Simulation summary

WN2 (space group Fd-3m, no. 227), electrons by HSE06+SOC -> Seebeck coefficient at 900 K (doping 1e+18 per cm³) -517 μV/K, Seebeck coefficient at 900 K (doping 1e+19 per cm³) -322 μV/K, Seebeck coefficient at 900 K (doping 1e+20 per cm³) -147 μV/K
MgCd2ZnTe4 (space group I-4), electrons by r2SCAN+SOC -> Seebeck coefficient at 900 K (doping 1e+18 per cm³) -387 μV/K, Seebeck coefficient at 900 K (doping 1e+19 per cm³) -202 μV/K, Seebeck coefficient at 900 K (doping 1e+20 per cm³) -95 μV/K
PrAsO4 (space group I41/a), electrons by r2SCAN+SOC -> Seebeck coefficient at 900 K (doping 1e+18 per cm³) -772 μV/K, Seebeck coefficient at 900 K (doping 1e+19 per cm³) -574 μV/K, Seebeck coefficient at 900 K (doping 1e+20 per cm³) -377 μV/K, Seebeck coefficient at 900 K (doping 1e+21 per cm³) -185 μV/K
ZnBe2Te3 (space group Cc), electrons by r2SCAN+SOC -> Seebeck coefficient at 900 K (doping 1e+18 per cm³) -678 μV/K, Seebeck coefficient at 900 K (doping 1e+19 per cm³) -480 μV/K, Seebeck coefficient at 900 K (doping 1e+20 per cm³) -287 μV/K, Seebeck coefficient at 900 K (doping 1e+21 per cm³) -126 μV/K
Ga2Te3 (space group Cc, no. 9), electrons by r2SCAN+SOC (remark: The undoped crystal's own electrons and holes change the coefficient by 10 μV/K or more up to 10¹⁸ per cm³ at 900 K, and the second set's often at heavier doping and lower temperature too. Those values hang on the gap, and on giving electrons and holes the same relaxation time. r2SCAN usually makes a gap too narrow. HSE06 gives these bands a gap of 1.15 eV) -> Seebeck coefficient at 900 K (doping 1e+18 per cm³) -469 μV/K, Seebeck coefficient at 900 K (doping 1e+19 per cm³) -463 μV/K, Seebeck coefficient at 900 K (doping 1e+20 per cm³) -277 μV/K, Seebeck coefficient at 900 K (doping 1e+21 per cm³) -123 μV/K
ordered Mg0.4Cd0.6Se (space group I-4m2, no. 119), electrons by r2SCAN+SOC -> Seebeck coefficient at 900 K (doping 1e+18 per cm³) -406 μV/K, Seebeck coefficient at 900 K (doping 1e+19 per cm³) -217 μV/K, Seebeck coefficient at 900 K (doping 1e+20 per cm³) -73 μV/K
β-GaSe (space group P63/mmc), electrons by HSE06+SOC -> Seebeck coefficient at 900 K (doping 1e+18 per cm³) -695 μV/K, Seebeck coefficient at 900 K (doping 1e+19 per cm³) -497 μV/K, Seebeck coefficient at 900 K (doping 1e+20 per cm³) -302 μV/K
MgInGaSe4 (space group I-4, no. 82), electrons by r2SCAN+SOC -> Seebeck coefficient at 900 K (doping 1e+18 per cm³) -445 μV/K, Seebeck coefficient at 900 K (doping 1e+19 per cm³) -253 μV/K, Seebeck coefficient at 900 K (doping 1e+20 per cm³) -99 μV/K
BaAu2GeTe4 (space group I222, no. 23), electrons by HSE06+SOC -> Seebeck coefficient at 900 K (doping 1e+18 per cm³) 7 μV/K, Seebeck coefficient at 900 K (doping 1e+19 per cm³) -38 μV/K, Seebeck coefficient at 900 K (doping 1e+20 per cm³) -116 μV/K
alpha-Ge3N4, holes by HSE06+SOC -> Seebeck coefficient at 900 K (doping 1e+18 per cm³) 709 μV/K, Seebeck coefficient at 900 K (doping 1e+19 per cm³) 510 μV/K, Seebeck coefficient at 900 K (doping 1e+20 per cm³) 310 μV/K, Seebeck coefficient at 900 K (doping 1e+21 per cm³) 96 μV/K
Cu2HgGeTeS3 (space group Cm, no. 8), electrons by HSE06+SOC -> Seebeck coefficient at 900 K (doping 1e+18 per cm³) -408 μV/K, Seebeck coefficient at 900 K (doping 1e+19 per cm³) -250 μV/K, Seebeck coefficient at 900 K (doping 1e+20 per cm³) -123 μV/K
BaSn2F6 (space group C2/c, no. 15), electrons by r2SCAN+SOC -> Seebeck coefficient at 900 K (doping 1e+18 per cm³) -752 μV/K, Seebeck coefficient at 900 K (doping 1e+19 per cm³) -554 μV/K, Seebeck coefficient at 900 K (doping 1e+20 per cm³) -355 μV/K, Seebeck coefficient at 900 K (doping 1e+21 per cm³) -158 μV/K